Computed values

Formula & Space group & Method & Remark & Result \\
\hline
radium(100) on top of calcium molybdate (001) & - & r²SCAN+rVV10 with HSE06 band edges & this method failed a lab check: a barrier's change between two metals on one substrate & Schottky barrier height for electrons 0.367 eV; Schottky barrier height for holes 4.45 eV \\
Fe$_4$Co$_5$ & I4/mmm & r2SCAN & - & compression modulus 202 GPa \\
beryllium oxide (11−20)–palladium(111) interface & - & r²SCAN+rVV10 with HSE06 band edges & - & Schottky barrier height for electrons 5.62 eV \\
1L-Bi$_2$Se$_3$/Td-WTe$_2$ & - & r²SCAN+rVV10 with HSE06 band edges & this method failed a lab check: a barrier's change between two contacts, against spectra & Schottky barrier height for holes 1.40 eV \\
BaCu2O2 & I41/amd & r2SCAN & - & ε$_{misfit}$ on Si(001) (best match with symmetry retained) 5.0 %; MCIA on the silicon (001) substrate for mismatch up to 2% 133 Å²; misfit strain for the best simple symmetry-preserving match to Si(001) 5.0 %; epitaxial strain on Si(001) (best simple match) 5.0 % \\
β-Al0.25In0.25Ga1.5O3/β-AlIn0.5Ga0.5O3 on β-Ga2O3(010) & - & a dielectric-dependent hybrid+SOC & this method failed a lab check: barrier for holes & valence band offset of β-Al$_{0.25}$In$_{0.25}$Ga$_{1.5}$O$_3$ with respect to β-AlIn$_{0.5}$Ga$_{0.5}$O$_3$ 0.0777 eV \\
Pnnm RuSb2(010) on Pn-3m Cu2O(110) & - & r²SCAN+rVV10 & - & W$_{sep}$ 1.12 J m⁻²; shortest interatomic distance across the interface 2.20 angstrom; dipole potential step across the interface 0.623 eV \\
monolayer PtTe2 on Nb(100) & - & r²SCAN+rVV10 & the sheet didn't stay whole & unrelaxed work of adhesion 3.30 J m⁻²; vertical separation d$_z$ at the interface 2.04 angstrom; WF of the contact 3.65 eV; ΔE$_{vac}$ on adding the sheet 1.03 eV \\
Cmcm MgTi2O5(110) on P21/c TaON(100) & - & r²SCAN+rVV10 & - & W$_{sep}$ 1.40 J m⁻²; shortest interatomic distance across the interface 1.90 angstrom; dipole potential step across the interface -1.43 eV \\
cobalt aluminide (111) on hexagonal cadmium sulfide (10-10), coincidence cell 2 & - & r²SCAN+rVV10 & - & shortest interatomic distance across the interface 2.09 angstrom; dipole potential step across the interface -0.128 eV \\
Re$_3$Sr/amorphous alumina interface & - & r2SCAN & a learned potential made the glass & vacuum work function of the electrode cleaved from the insulator 2.59 eV; unrelaxed W$_{sep}$ 1.79 J m⁻² \\
SrMgAg$_2$ & Pnma & r2SCAN & the crystal is unstable & −ΔE for reaction with Mg(s) 0.18 eV per Mg atom \\
Ca$_3$AlSi$_3$ & Imm2 & r2SCAN & - & theoretical density 2.36 g/cm^3; ΔE vs. competing phases 23 meV per atom; cohesive energy 3.93 eV per atom; DOS(E$_F$) 0.42 per eV per atom \\
platinum(111) on Ba$_2$ZnSb$_2$(010) & - & r²SCAN+rVV10 & this method failed a lab check: work of separation & W$_{sep}$ 2.03 J m⁻² \\
Hg0.125Mg0.875Se/Hg0.25Mg0.75Se on Hg0.25Mg0.75Se(001) & - & HSE06+SOC & - & conduction band offset of Hg$_{0.25}$Mg$_{0.75}$Se with respect to Hg$_{0.125}$Mg$_{0.875}$Se -0.283 eV; calculated energy gap of Hg$_{0.25}$Mg$_{0.75}$Se 2.11 eV \\
Cmcm HfTe5(010) on Fm-3m PoO2(111) & - & r²SCAN+rVV10 & this method failed a lab check: work of separation & W$_{sep}$ 0.337 J m⁻² \\